Crystal & Symmetry & Functional & Remark & ΔE_mix vs. P3m1 Nb2SiSTe and P3m1 Nb2SiSSe [meV per atom] \\
\hline
Nb6Si3S3Te2Se & #157 & r2SCAN & doubtful: it includes the strain energy of another functional's geometry & -0.491 \\